Computed values

- Hf2TiSe3Te3 (P3m1), +3% uniaxial strain along [11-20]: r²SCAN+D3(BJ) calculated bandgap energy 0.00 eV
- Al8PAs3Sb4 (R3m): PBEsol formation energy per atom -0.25 eV atom⁻¹
- BaAu₂Al₃ (No. 191): PBEsol formation energy per atom -0.53 eV atom⁻¹
- CsAgBr2 (P4/nmm): SevenNet-0 (machine-learned potential) formation energy per atom -1.19 eV atom⁻¹
- LiLuAg₂P₂ (No. 164), in the unit cell of LiLaAg₂P₂: HSE06 calculated bandgap energy 0.65 eV
- ZnSnBr₆ (No. 148): r2SCAN calculated min. direct gap 1.264 eV
- GaAl₄N₅ (No. 87), +0.5% strain applied along the [001] axis: GW (G0W0@r²SCAN) calculated min. direct gap 5.607 eV
- Pt4AgTi3Cu2 (Pmmm): optB88-vdW (remark: doubtful: it includes the strain energy of another functional's geometry) formation energy per atom -0.56 eV atom⁻¹